TaTi3Mo4 [Pmmm]
functional: DFT (PBEsol)
formation energy from the elements: -0.08 eV/atom

Rb2TeO4 [I4/mmm]
functional: LAK
remark: doubtful: it includes the strain energy of another functional's geometry
formation energy from the elements: -1.60 eV/atom

AgCuGa2O4 [P-6m2, hexagonal]
functional: MACE-MPA-0 (machine-learned potential)
formation energy from the elements: -1.42 eV/atom

GeSi7C8 [P-4m2]
functional: WC
remark: doubtful: it includes the strain energy of another functional's geometry
formation energy from the elements: -0.17 eV/atom